DFT results

With HSE06, we obtain for W at the Ga position in β-Ga2O3 (on Ga bonded to 6 O at 2.00 Å on average, magnetization 2 μB per cell at charge +1 and 3 μB per cell at charge 0) (remark: from an extrapolated curve; such values missed their lab check) an E(q = 0, R_eq of q = +1) − E(q = 0, R_eq of q = 0) of 0.91 eV and a dimensionless Huang–Rhys coupling constant S for the defect relaxing in charge state 0 from its charge +1 geometry of 16. Calculations on Al at the Si position in sinoite (Si2N2O) (total magnetization (μB): 1 for q = 0, 0 for q = -1) with DD-r2SCAN (remark: such values missed their lab check) yield an E(q = 0, R_eq of q = -1) − E(q = 0, R_eq of q = 0) of 1.01 eV, a dimensionless Huang–Rhys coupling constant S for the defect relaxing in charge state 0 from its charge -1 geometry of 14, a ħΩ (charge 0, 0/-1 configuration coordinate) of 62 meV, an E(q = -1, R_eq of q = 0) − E(q = -1, R_eq of q = -1) of 1.22 eV, a dimensionless Huang–Rhys coupling constant S for the defect relaxing in charge state -1 from its charge 0 geometry of 16 and a ħΩ (charge -1, 0/-1 configuration coordinate) of 71 meV. Calculations on Ni at the Hf position in monoclinic HfO2 (total magnetization (μB): 2 for q = 0, 1 for q = -1) with DD-r2SCAN (remark: the spin is unsure; a lower electronic state was found; such values missed their lab check) yield an E(q = 0, R_eq of q = -1) − E(q = 0, R_eq of q = 0) of 1.31 eV, a dimensionless Huang–Rhys coupling constant S for the defect relaxing in charge state 0 from its charge -1 geometry of 42, a ħΩ (charge 0, 0/-1 configuration coordinate) of 27 meV, an E(q = -1, R_eq of q = 0) − E(q = -1, R_eq of q = -1) of 1.39 eV, a dimensionless Huang–Rhys coupling constant S for the defect relaxing in charge state -1 from its charge 0 geometry of 41 and a ħΩ (charge -1, 0/-1 configuration coordinate) of 29 meV. With r²SCAN, we obtain for interstitial Au in diamond cubic Si in Fd-3m (net spin 1 μB at charge 0 and 0 μB at charge -1, in a metastable form at charge 0) (remark: one charge is never the lowest (negative U); from an extrapolated curve; such values missed their lab check) an E(q = 0, R_eq of q = -1) − E(q = 0, R_eq of q = 0) of 0.75 eV and an E(q = -1, R_eq of q = 0) − E(q = -1, R_eq of q = -1) of 1.16 eV. With HSE06, we obtain for interstitial N in low quartz (SiO2) (net magnetization 0 μB (q = -1), 1 μB (q = -2), metastable geometry for q = -1) (remark: a lower electronic state was found; one charge is never the lowest (negative U); from an extrapolated curve; such values missed their lab check) an E(q = -2, R_eq of q = -1) − E(q = -2, R_eq of q = -2) of 5.30 eV. With DD-r2SCAN, we obtain for Mo on Zr's site in monoclinic ZrO2 in P21/c (net spin 0 μB at charge +2 and 1 μB at charge +1) (remark: such values missed their lab check) an E(q = +2, R_eq of q = +1) − E(q = +2, R_eq of q = +2) of 0.93 eV, a dimensionless Huang–Rhys coupling constant S for the defect relaxing in charge state +2 from its charge +1 geometry of 17, a ħΩ (charge +2, +2/+1 configuration coordinate) of 48 meV, an E(q = +1, R_eq of q = +2) − E(q = +1, R_eq of q = +1) of 1.01 eV, a dimensionless Huang–Rhys coupling constant S for the defect relaxing in charge state +1 from its charge +2 geometry of 19 and a ħΩ (charge +1, +2/+1 configuration coordinate) of 48 meV. With HSE06, we obtain for N at the O position paired with a vacant O site in InGaZnO4 in P2/m, No. 10 (no cation disorder, O site with first shell of 2 Ga + 2 Zn at mean distance 1.99 Å and O site with first shell of 2 Ga + 2 Zn at mean distance 2.03 Å, net spin moment 1 μB in charge state 0 and 0 μB in charge state -1) (remark: one charge is never the lowest (negative U); such values missed their lab check) an E(q = 0, R_eq of q = -1) − E(q = 0, R_eq of q = 0) of 1.10 eV, a dimensionless Huang–Rhys coupling constant S for the defect relaxing in charge state 0 from its charge -1 geometry of 49, a ħΩ (charge 0, 0/-1 configuration coordinate) of 19 meV, an E(q = -1, R_eq of q = 0) − E(q = -1, R_eq of q = -1) of 0.91 eV, a dimensionless Huang–Rhys coupling constant S for the defect relaxing in charge state -1 from its charge 0 geometry of 34 and a ħΩ (charge -1, 0/-1 configuration coordinate) of 21 meV. Calculations on a vacancy of N next to interstitial H in wurtzite GaN in P63mc (net spin 0 μB at charge +2 and 1 μB at charge +1) with HSE06 (remark: one charge is never the lowest (negative U); such values missed their lab check) yield an E(q = +2, R_eq of q = +1) − E(q = +2, R_eq of q = +2) of 1.27 eV. Calculations on Os at the Al position in α-Al2O3 in R-3c, No. 167 (total magnetization (μB): 3 for q = +2, 2 for q = +1) with r²SCAN (remark: such values missed their lab check) yield an E(q = +2, R_eq of q = +1) − E(q = +2, R_eq of q = +2) of 0.99 eV, a dimensionless Huang–Rhys coupling constant S for the defect relaxing in charge state +2 from its charge +1 geometry of 12, a ħΩ (charge +2, +2/+1 configuration coordinate) of 76 meV, an E(q = +1, R_eq of q = +2) − E(q = +1, R_eq of q = +1) of 1.00 eV, a dimensionless Huang–Rhys coupling constant S for the defect relaxing in charge state +1 from its charge +2 geometry of 12 and a ħΩ (charge +1, +2/+1 configuration coordinate) of 76 meV. Calculations on Re at the Si position in beta-Si3N4 in P63/m, No. 176 (total magnetization (μB): 0 for q = -3, 1 for q = -4) with DD-r2SCAN (remark: one charge is never the lowest (negative U); an unsure charge correction; such values missed their lab check) yield an E(q = -3, R_eq of q = -4) − E(q = -3, R_eq of q = -3) of 1.21 eV, a dimensionless Huang–Rhys coupling constant S for the defect relaxing in charge state -3 from its charge -4 geometry of 25, a ħΩ (charge -3, -3/-4 configuration coordinate) of 44 meV, an E(q = -4, R_eq of q = -3) − E(q = -4, R_eq of q = -4) of 1.31 eV, a dimensionless Huang–Rhys coupling constant S for the defect relaxing in charge state -4 from its charge -3 geometry of 21 and a ħΩ (charge -4, -3/-4 configuration coordinate) of 56 meV. With HISS, we obtain for O at the C position paired with a vacant Si site in 4H-SiC (hk pair with h on the C sublattice and k on the Si sublattice, net magnetic moment 1 μB when the charge is -1 and 0 μB when it is -2) (remark: such values missed their lab check) an E(q = -1, R_eq of q = -2) − E(q = -1, R_eq of q = -1) of 0.46 eV, a dimensionless Huang–Rhys coupling constant S for the defect relaxing in charge state -1 from its charge -2 geometry of 6.0, a ħΩ (charge -1, -1/-2 configuration coordinate) of 69 meV, an E(q = -2, R_eq of q = -1) − E(q = -2, R_eq of q = -2) of 0.47 eV, a dimensionless Huang–Rhys coupling constant S for the defect relaxing in charge state -2 from its charge -1 geometry of 6.0 and a ħΩ (charge -2, -1/-2 configuration coordinate) of 73 meV. Calculations on an oxygen divacancy in bixbyite In2O3 in Ia-3, No. 206 (net magnetization 1 μB (q = +3), 0 μB (q = +2), metastable geometry for q = +3) with r²SCAN (remark: one charge is never the lowest (negative U); the pair isn't bound at some charges; such values missed their lab check) yield an E(q = +3, R_eq of q = +2) − E(q = +3, R_eq of q = +3) of 0.61 eV, a dimensionless Huang–Rhys coupling constant S for the defect relaxing in charge state +3 from its charge +2 geometry of 23, a ħΩ (charge +3, +3/+2 configuration coordinate) of 20 meV, an E(q = +2, R_eq of q = +3) − E(q = +2, R_eq of q = +2) of 0.55 eV, a dimensionless Huang–Rhys coupling constant S for the defect relaxing in charge state +2 from its charge +3 geometry of 20 and a ħΩ (charge +2, +3/+2 configuration coordinate) of 19 meV. Calculations on interstitial H in 2H-AlN (net magnetization 0 μB (q = +1), 1 μB (q = 0), metastable geometry for q = +1) with HISS (remark: one charge is never the lowest (negative U); such values missed their lab check) yield an E(q = +1, R_eq of q = 0) − E(q = +1, R_eq of q = +1) of 4.04 eV. Calculations on Mo on C's site in C in Fd-3m (net spin 2 μB at charge 0 and 1 μB at charge -1) with HSE06 (remark: such values missed their lab check) yield an E(q = 0, R_eq of q = -1) − E(q = 0, R_eq of q = 0) of 0.03 eV, a dimensionless Huang–Rhys coupling constant S for the defect relaxing in charge state 0 from its charge -1 geometry of 0.33, a ħΩ (charge 0, 0/-1 configuration coordinate) of 83 meV, an E(q = -1, R_eq of q = 0) − E(q = -1, R_eq of q = -1) of 0.03 eV, a dimensionless Huang–Rhys coupling constant S for the defect relaxing in charge state -1 from its charge 0 geometry of 0.33 and a ħΩ (charge -1, 0/-1 configuration coordinate) of 83 meV. With HSE06, we obtain for a vacancy of O in cubic Y2O3 in Ia-3 (net spin 0 μB at charge 0 and 1 μB at charge -1) (remark: such values missed their lab check) an E(q = 0, R_eq of q = -1) − E(q = 0, R_eq of q = 0) of 0.80 eV, a dimensionless Huang–Rhys coupling constant S for the defect relaxing in charge state 0 from its charge -1 geometry of 19, a ħΩ (charge 0, 0/-1 configuration coordinate) of 33 meV, an E(q = -1, R_eq of q = 0) − E(q = -1, R_eq of q = -1) of 0.71 eV, a dimensionless Huang–Rhys coupling constant S for the defect relaxing in charge state -1 from its charge 0 geometry of 17 and a ħΩ (charge -1, 0/-1 configuration coordinate) of 32 meV. Calculations on interstitial C in zinc blende SiGe in F-43m, No. 216 (atomically ordered alloy, net magnetization 0 μB/cell (q = 0), 1 μB/cell (q = -1)) with HISS (remark: such values missed their lab check) yield an E(q = 0, R_eq of q = -1) − E(q = 0, R_eq of q = 0) of 0.15 eV, a dimensionless Huang–Rhys coupling constant S for the defect relaxing in charge state 0 from its charge -1 geometry of 8.9, a ħΩ (charge 0, 0/-1 configuration coordinate) of 17 meV, an E(q = -1, R_eq of q = 0) − E(q = -1, R_eq of q = -1) of 0.07 eV, a dimensionless Huang–Rhys coupling constant S for the defect relaxing in charge state -1 from its charge 0 geometry of 4.9 and a ħΩ (charge -1, 0/-1 configuration coordinate) of 13 meV. Calculations on Ta on Ge's site in diamond-cubic Ge in Fd-3m (net spin 1 μB at charge 0 and 2 μB at charge -1) with HISS (remark: such values missed their lab check) yield an E(q = 0, R_eq of q = -1) − E(q = 0, R_eq of q = 0) of 0.03 eV, a dimensionless Huang–Rhys coupling constant S for the defect relaxing in charge state 0 from its charge -1 geometry of 1.9, a ħΩ (charge 0, 0/-1 configuration coordinate) of 17 meV, an E(q = -1, R_eq of q = 0) − E(q = -1, R_eq of q = -1) of 0.03 eV, a dimensionless Huang–Rhys coupling constant S for the defect relaxing in charge state -1 from its charge 0 geometry of 2.0 and a ħΩ (charge -1, 0/-1 configuration coordinate) of 17 meV.